Simulation summary

GGA-PBEsol predicts that BiBa2ScO6 (P4/mmm, No. 123) (ordering with P4/mmm symmetry, 67% of pairs unlike) has a calculated band gap of 0.67 eV.
r²SCAN predicts that IrAuCd4Al2 (R3m) has a calculated band gap of 0.00 eV.
GGA-PBEsol gives Hf5Zr5Pt6 (Amm2) (+1.5% biaxial strain in the (001) plane) a calculated band gap of 0.00 eV.
PBE0@PBE predicts that K2SeBr6 (Fm-3m) (-0.5% biaxial strain in the (001) plane) has a calculated band gap of 3.06 eV.
PBE+D3(BJ) gives gallium bismuthide (GaBi) (F-43m, No. 216) (with the lattice vectors of GaSb) a calculated band gap of 0.00 eV.
HSE predicts that Sn3CaBa2O9 (Cmmm, No. 65) has a calculated band gap of 2.88 eV.
HSE06@PBE predicts that ZrSi2O6 (C222, No. 21) ([100] axis strained uniaxially by +2%) has a calculated band gap of 6.73 eV.
PBE0@PBE gives Zr2LaKO6 (P4/mmm, No. 123) (external pressure of 10 GPa) a calculated band gap of 5.70 eV.
GGA-PBE predicts that InSc5N6 (Cmmm, No. 65) has a calculated band gap of 0.32 eV.
HSE gives AlGaIn2N4 (P21, No. 4) ([100]–[010] shear strain: +1.5%) a calculated band gap of 1.91 eV.
AM05 gives wurtzite AlP (P63mc) a calculated band gap of 1.89 eV. As measured, AlP (sphalerite, F-43m) has a band gap of 2.5 eV (298 K).
r²SCAN gives Nb2SrBa3O9 (P63/mmc, No. 194) (biaxially strained by -2.25% in the (0001) plane) a calculated band gap of 4.01 eV.
GGA-PBEsol predicts that rubidium graphite (RbC8) (P6/mmm, No. 191) (+3% biaxial strain in (0001), no Poisson relaxation) has a calculated band gap of 0.00 eV. In the lab, unstrained RbC8 (phase not stated) shows a band gap of 0 eV (a metal, no gap).
PBE0@PBE predicts that B1 potassium fluoride (biaxially strained by +1.6% in the (001) plane) has a calculated band gap of 9.01 eV. In experiments on unstrained KF (NaCl structure, Fm-3m), the band gap is 11.0 eV (approximate value).
GGA-PBE gives TaTiSiGe (Pmmm, No. 47) ([100] axis strained uniaxially by +2%) a calculated band gap of 0.00 eV.
GGA-PBEsol gives NbHfO4 (P21/m, No. 11) a calculated band gap of 0.00 eV.
HSE06@PBE predicts that SnSi2O6 (C222, No. 21) (+3% biaxial strain in (100), no Poisson relaxation) has a calculated band gap of 4.61 eV.
GGA-PBE predicts that a two-dimensional crystal of PbSn3O4 (uniaxial strain of +0.8% in the sheet plane, transverse to the shortest primitive vector) has a calculated band gap of 2.84 eV.
GGA-PBE gives a two-dimensional crystal of NbTaPdS6 a calculated band gap of 0.00 eV.
HSE06@PBE predicts that SnGeSi2O8 (P2/m, No. 10) (biaxially strained by +1.2% in the (001) plane) has a calculated band gap of 3.84 eV.
HSE06@PBE predicts that GeSi2O6 (C222, No. 21) has a calculated band gap of 6.40 eV.
GW (G₀W₀@PBE) gives LiF (Fm-3m) (at 7.5 GPa) a calculated band gap of 14.60 eV. Experiment gives LiF (NaCl structure, Fm-3m) at ambient pressure a band gap of 13.6 eV.
HSEsol gives ordered Sb2Se0.5Te2.5 (Cm, No. 8) (external pressure of 1 GPa) a calculated band gap of 0.34 eV.
GGA-PBE predicts that CuZnS2 (P-4m2) (+2% biaxial strain in the (110) plane, other dimensions held) has a calculated band gap of 0.00 eV.
GGA-PBEsol predicts that CoRuMo4 (R-3m, No. 166) (external pressure of 1.5 GPa) has a calculated band gap of 0.00 eV.
GGA-PBE gives BiSnFeSr (I4/mmm, No. 139) a calculated band gap of 0.00 eV.
PBE0@PBE predicts that AlGaInSb3 (Cm, No. 8) has a calculated band gap of 1.56 eV.
GW (G₀W₀@PBE) predicts that anatase-type zirconia (biaxially strained by -1% in the (110) plane) has a calculated band gap of 5.61 eV. As measured, ZrO2 (phase not stated) has a band gap of 5.8 eV (gate oxide).
HSE06@PBE predicts that zirconium carbide (ZrC) (P63mc, No. 186) has a calculated band gap of 1.30 eV.
GW (G₀W₀@PBE) predicts that WZ aluminum arsenide has a calculated band gap of 2.37 eV. Measurements on AlAs (F-43m) find a band gap of 2.2 eV (298 K).
DFT-LDA predicts that CrWO4 (Immm, No. 71) ([001]–[010] shear strain: +4.5%) has a calculated band gap of 0.00 eV.
GGA-PBEsol predicts that Au3AsS3 (R3c, No. 161) (with the lattice vectors of Ag3AsS3) has a calculated band gap of 1.24 eV.